When monoclinic Ca2MnSbO6 (P21/c) is calculated with r²SCAN, the maximal altermagnetic spin-splitting energy is 0.04 eV, the average AM spin splitting is 0.009 eV and the stabilization energy of the best altermagnetic state over the best non-altermagnetic state is 0.0 meV per magnetic atom.
We ran r2SCAN+rVV10 on Tl2Pt3SeS3 (Cm) and found that its shear modulus is 16 GPa and its Young's modulus of elasticity is 44 GPa.